With HSE06, we obtain for Nb incorporated on the In sublattice in ordered In₀.₅Al₀.₅P in P-4m2, tetragonal a r_min(Nb–P), charge state q = +2 of 2.40 angstrom, a Nb dopant offset from the lattice site at q = +2 of 0.02 angstrom, a r_min(Nb–P), charge state q = +1 of 2.43 angstrom, a Nb dopant offset from the lattice site at q = +1 of 0.02 angstrom, a r_min(Nb–P), charge state q = 0 of 2.46 angstrom and a Nb dopant offset from the lattice site at q = 0 of 0.01 angstrom.